Calculations on AgAl2O2(PO4) (C2/c) with DFT-r2SCAN yield an E_f of -2.51 eV per atom. Calculations on LuO(OH) (P21/m, #11) with r2SCAN with spin–orbit coupling yield a SOC-induced valence-band spin splitting of 0.00 meV, a linear-in-k valence-band spin-splitting parameter of 0.00 eV Å, a SOC-induced conduction-band spin splitting of 0.00 meV and a conduction-band spin-splitting constant α of 0.00 eV Å.